DFT results

* non-crystalline SiO2 carrying 4.1 OH per nm² of surface, C atom (in C2H6NZr; bonded to 3 H and N; one of 2 alike) of the adsorbed product of the step O-H* + (O)2Zr(NMe2)2* → (O)3Zr(NMe2)* + HNMe2 (earlier: Zr(NMe2)4 binds at O-H and loses NMe2 as HNMe2, then the grafted group loses NMe2 as HNMe2 to another O-H), surface concentration Γ = 0.69 nm⁻²: r2SCAN on r2SCAN+rVV10 geometries (remark: one small patch, and a learned potential made the glass; the surface is metastable, as it has a lower form; the product may have lower forms) Q_Bader of C (ground state) 0.40 e, final-state Bader charge of C, including the core-hole charge -0.72 e, ΔN_Bader of the adsorbate (core-hole state minus ground state, overestimates charge transfer) 0.15
* hydrogen interstitial close to the amorphous HfO2/amorphous Al2O3 interface, within amorphous Al2O3, 1.9 Å off interface 1, attached to 1 O in charge state q = +1, to 2 Al in charge state q = -1: HISS (remark: one site in one model; the H stays a proton, with its electrons on the stack's own atoms; not converged with the cell's size; the same calculation in HSE06 missed its lab check) effective correlation energy U (negative for negative-U behavior), charge state 0 -3.16 eV